{"formula": "WN", "sg": "Pm-3m", "case": "Y replacing W (Y_W)", "xc": "r²SCAN", "net Bader charge of yttrium [e]": 1.73, "μ(Y) [μ_B]": 0, "defect relaxation volume [Å3]": 9.0, "minimum Y-N distance [Å]": 2.20}
{"formula": "monoclinic ZrO2", "sg": "P2_1/c", "case": "Y–vacancy complex (Y_Zr–V_O), charge +1, on the O site with 3 Zr at 2.05 to 2.16 Å, atom: Y with 6 O at 2.16 to 2.31 Å, part of the defect", "xc": "r²SCAN", "net Bader charge on Y in the ground state [e]": 2.21}
{"formula": "single interstitial Y atom in a-Ti47N33O20", "case": "inserted into the largest voids, then relaxed, average over sites", "xc": "r²SCAN", "remark": "a learned potential made the glass", "Bader charge of Y at its equilibrium site [e]": 2.03, "Bader volume of Y at its equilibrium site [Å3]": 12.7, "magnetic moment of Y at rest [μ_B]": 0, "minimum interatomic distance to Y at its resting site [Å]": 2.19}
{"formula": "wurtzite AlN", "sg": "P63mc", "case": "C on N's site next to Y on Al's site, charge +3, atom: Y with 4 N at 2.15 to 2.95 Å and 1 C at 2.42 Å, part of the defect", "xc": "r²SCAN", "net Bader charge on Y in the ground state [e]": 1.95}
{"formula": "IrAl", "sg": "Pm-3m", "case": "vacancy-mediated migration of Y, substitutional on the Al site, paired with V_Al", "xc": "r²SCAN", "net Bader charge of the Y atom in the transition state [e]": 1.65, "m_Y at the TS [μ_B]": 0, "relaxation volume ΔV_rel at the transition state [Å3]": 11.5, "shortest Y-Ir interatomic distance at the saddle point [Å]": 2.52}
{"formula": "single interstitial Y atom in a-TiO2", "case": "charge state +3, averaged over the lowest-energy site in each cell", "xc": "r²SCAN", "remark": "a learned potential made the glass", "QB(Y) [e]": 2.32, "total magnetization [μ_B]": 0.0}
{"formula": "Cu", "sg": "Fm-3m", "case": "Y at a substitutional site (Y_Cu)", "xc": "r²SCAN", "net Bader charge of yttrium [e]": 1.53, "μ(Y) [μ_B]": 0, "defect relaxation volume [Å3]": 16.8, "minimum Y-Cu distance [Å]": 2.68}
{"formula": "cubic Y2O3", "sg": "Ia-3", "case": "F on O's site next to Zr on Y's site, charge -2, on the Y site with 6 O at 2.25 to 2.33 Å", "xc": "r²SCAN", "remark": "the ground state's spin is unsure", "Bader charge of one Y atom 2.1 Å from the defect center [e]": 2.05, "Bader charge of one O atom 2.2 Å from the defect center [e]": -1.47, "Bader charge of one Y atom 2.3 Å from the defect center [e]": 2.07, "Bader charge of one O atom 2.6 Å from the defect center [e]": -1.46, "Bader charge of one Y atom 3.0 Å from the defect center [e]": 1.56, "Bader charge of one O atom 3.1 Å from the defect center [e]": -1.45}